Simulation summary

* LaHfTaO₆ in P-31c, electrons in the conduction band: HSE06+SOC Seebeck coefficient α for a doping density of 1e+18/cm³ at 900 K -836 μV K⁻¹, Seebeck coefficient α for a doping density of 1e+19/cm³ at 900 K -637 μV K⁻¹, Seebeck coefficient α for a doping density of 1e+20/cm³ at 900 K -439 μV K⁻¹, Seebeck coefficient α for a doping density of 1e+21/cm³ at 900 K -241 μV K⁻¹
* MgTi₂O₂(PO₄)₂ in P2₁/c, electrons in the conduction band: HSE06+SOC (remark: The electrons are so heavy that they may hop rather than move in bands, which the calculation assumes) Seebeck coefficient α for a doping density of 1e+18/cm³ at 900 K -814 μV K⁻¹, Seebeck coefficient α for a doping density of 1e+19/cm³ at 900 K -615 μV K⁻¹, Seebeck coefficient α for a doping density of 1e+20/cm³ at 900 K -417 μV K⁻¹, Seebeck coefficient α for a doping density of 1e+21/cm³ at 900 K -221 μV K⁻¹
* half-Heusler VRuSb in F-43m, valence-band holes: HSE06+SOC Seebeck coefficient α for a doping density of 1e+18/cm³ at 900 K 407 μV K⁻¹
* Ba₂SnS₃F₂ in Pnma, electrons in the conduction band: r2SCAN+SOC Seebeck coefficient α for a doping density of 1e+18/cm³ at 900 K -660 μV K⁻¹, Seebeck coefficient α for a doping density of 1e+19/cm³ at 900 K -462 μV K⁻¹, Seebeck coefficient α for a doping density of 1e+20/cm³ at 900 K -266 μV K⁻¹, Seebeck coefficient α for a doping density of 1e+21/cm³ at 900 K -83 μV K⁻¹
* BaMg₂Sn₂ in P4/nmm, valence-band holes: r2SCAN+SOC (remark: The undoped crystal's own electrons and holes change the coefficient by 10 μV/K or more up to 10²¹ per cm³ at 300 K, up to 10²¹ at 600 K and up to 10²¹ at 900 K, and the second set's often at heavier doping and lower temperature too. Those values, of which some even have their sign reversed, hang on the overlap, and on giving electrons and holes the same relaxation time. r2SCAN can close a real gap. HSE06 gives these bands no gap) Seebeck coefficient α for a doping density of 1e+20/cm³ at 900 K -1 μV K⁻¹, Seebeck coefficient α for a doping density of 1e+21/cm³ at 900 K -12 μV K⁻¹